Computed values

ordered PbZr$_{0.5}$Ti$_{0.5}$O$_{3}$ (space group Pmm2) was studied in vdW-DF, where its volume equals 14.8 Å³/atom.
Within DFT-PBE, intermetallic MnFePt$_{3}$Ni$_{3}$ (space group P4mm) is found to have a density of states within about 0.2 eV of the Fermi level of 0.716 states/eV per atom, a spin polarisation near the Fermi level of -36.14 % and a largest spin moment on one atom of 3.430 μB.